DFT results

Formula & Symmetry & System & Theory & Remark & Calculated bandgap [eV] \\
\hline
Ca₂PtGaN & P4/mmm & - & HSE12+SOC & - & 0.00 \\
LaAgCdSb₂ & P3m1 & at 4 GPa & MS2 & doubtful: the gap is so narrow that the bands may be crossed or inverted & 0.13 \\